Computed values

CsLi₂BiBr₆ (R-3), sodium replacing lithium, 1 out of 6 | PBEsol | cell length a 6.980 angstrom | c 25.88 angstrom | mean dopant–neighbour distance over the 6 closest atoms 2.910 angstrom | change in cell volume per atom 1.730 %
pyrite-type SnO2 (Pa-3), Pt substituting for Sn, 1 in 16 | r²SCAN | cell length a 5.090 angstrom | mean dopant–neighbour distance over the 6 closest atoms 2.030 angstrom | change in cell volume per atom -0.610 %
ScAgGa (P31m), Cu substituting for Ag (next to 3 Ga and 6 Sc), 1 in 9 | r²SCAN | cell length a 7.385 angstrom | c 3.447 angstrom | mean dopant–neighbour distance over the 9 closest atoms 2.725 angstrom | change in cell volume per atom -1.256 %
Co₂AgCu₂Al₅ (Cm) | r²SCAN | cell length a 12.09 angstrom | cell length b 4.020 angstrom | c 6.663 angstrom